First-principles data

BS in R$\bar{3}$m was studied in rev-vdW-DF2, where its formation energy equals -0.46 eV per atom.
Within DFT-r2SCAN, the (110) face of rutile IrO$_{2}$ is found to have an E$_{vac}$ − E$_{F}$ of 6.02 eV.
Within DFT-r2SCAN, ScCu$_{2}$Al in Fm$\bar{3}$m (spin-orbit: if heavy) is found to have a r2SCAN resistivity of a square wire of width 8 nm at room temperature, including any spin-orbit correction of 22.2 μΩ cm.
Within DFT-r2SCAN, the (001) face of SrPt$_{3}$Ga$_{6}$ in P2$_{1}$/m is found to have a specific surface energy of 0.91 J/m^2.